First-principles data

Compound & Space group & Case & Theory & Remark & Result & experiment \\
\hline
tetragonal Cr$_{5}$Co$_{11}$Ga$_{8}$ & No. 111 & - & DFT-r2SCAN & - & calculated density 8.60 g/cm3; energy relative to the most stable decomposition products 41 meV/atom; energy of cohesion 3.92 eV per atom; DOS at the Fermi level 0.44 per eV per atom & - \\
NbFe2 & I4/mmm & - & r2SCAN+rVV10 & - & maximum atomic magnetic moment μ$_{max}$ 2.44 Bohr magnetons; saturation magnetization 1.06 T; absolute DOS spin polarization at E$_{F}$ 1 %; energy by which FM order is favored over the best competing order 41 meV per magnetic atom & - \\
triclinic AgBiRuO$_{4}$ & No. 2 & - & r2SCAN+rVV10 & - & volume 13 Å³ per atom & - \\
Li5N & P6/mmm & - & DFT-r2SCAN & - & ΔE$_{f}$ -0.2 eV per atom & - \\
As5F3 & P-3 & - & r2SCAN+rVV10 & - & B$_{0}$ 16 GPa & - \\
monoclinic SbPSe$_{4}$ & No. 12 & - & r2SCAN+rVV10 & - & volume 28 Å³ per atom & - \\
orthorhombic Cu$_{2}$ZnNiO$_{5}$ & No. 65 & - & r2SCAN+U & - & net magnetization 0.0 μ_B/atom & - \\
orthorhombic NiMoO$_{3}$ & No. 63 & - & r2SCAN+U & - & calculated density 6.55 g/cm3; energy relative to the most stable decomposition products 11 meV/atom & - \\
rhombohedral SrLaGaReO$_{6}$ & No. 146 & - & DFT-HSE06 & - & ΔE$_{f}$ -2.4 eV per atom & - \\
tetragonal MnPdPt & No. 123 & - & DFT-r2SCAN & - & shear modulus 74 GPa; tensile modulus 195 GPa & - \\
monoclinic Ga$_{2}$TiS$_{5}$ & No. 14 & - & r2SCAN+rVV10 & - & net magnetization 0.0 μ_B/atom & - \\
monoclinic FeNi$_{3}$Ge$_{4}$ & No. 6 & - & DFT-r2SCAN & - & maximum atomic magnetic moment μ$_{max}$ 1.75 Bohr magnetons; saturation magnetization 0.00 T; absolute DOS spin polarization at E$_{F}$ 0.00 %; energy by which FM order is favored over the best competing order -5 meV per magnetic atom & - \\
trigonal IrO$_{2}$(NO$_{2}$)(NO$_{3}$) & No. 149 & - & r2SCAN+rVV10 & the magnetic order is undecided & net magnetization 0.0 μ_B/atom & - \\
(201) monoclinic BeB$_{4}$O$_{6}$(OH)$_{2}$ surface & No. 4 & - & DFT-r2SCAN & - & valence band maximum below the vacuum level 6.8 eV & - \\
TiO2 & Pnma & (011) surface & DFT-r2SCAN & - & valence band maximum below the vacuum level 8.2 eV & TiO2 (phase not stated): ionisation energy = 7.3 eV \\
trigonal PdAs$_{2}$S$_{4}$ & No. 143 & - & r2SCAN+rVV10 & - & ΔE$_{f}$ -0.2 eV per atom & - \\
orthorhombic Na$_{2}$Mg$_{3}$Pb$_{2}$ & No. 72 & - & DFT-r2SCAN & - & B$_{0}$ 31 GPa & - \\
B34O9S28 & R3 & - & DFT-HSE06 & - & calculated band gap 3.5 eV & - \\
triclinic Ag$_{4}$PtSe$_{3}$ & No. 2 & - & r2SCAN+rVV10 & - & net magnetization 0.0 μ_B/atom & - \\
triclinic GaGeF$_{7}$ & No. 2 & - & r2SCAN+rVV10 & - & net magnetization 0.0 μ_B/atom & - \\
monoclinic Ba$_{3}$YN$_{3}$ & No. 12 & - & DFT-r2SCAN & - & ΔE$_{f}$ -0.8 eV per atom & - \\
trigonal AlMo$_{2}$N$_{5}$ & No. 147 & - & DFT-r2SCAN & - & ΔE$_{f}$ -0.7 eV per atom & - \\
triclinic NiAgZnBi$_{2}$ & No. 1 & - & r2SCAN+rVV10 & - & volume 23 Å³ per atom & - \\
CuCrTiO4 & Cm & - & r2SCAN+U & - & calculated min. direct gap 1.53 eV & - \\